Compound  System  Theory  Remark  Result
gas-phase dissociation Ta(NEt)Br3⁻ → TaBr3 + NEt⁻  -  ωB97M-V//ωB97X-D3(BJ)  not checked against measurements; a ground state's spin is unsure  0 K dissociation energy 7.39 eV
a-SiO2 with a surface OH coverage of 4.1 per nm²  reaction OH* + Si(nBu)(OH)3 → C4H11O3Si* + H2O (Si(nBu)(OH)3 = butyltrihydroxysilane), 1.45 nm² surface unit cell, gas-phase pressure of 10 Pa  transition-state theory on HSE06-D3(BJ)//r2SCAN+rVV10  r2SCAN+rVV10 missed its lab check on sticking probabilities; one patch of a glass that a learned potential made; the reference surface relaxed to a lower form; the slab has a lower form; with estimated vibrations  log kb (base 10, backward reaction, s⁻¹) at 250 °C 4.5; log10 of the reactive sticking probability at 250 °C -6.8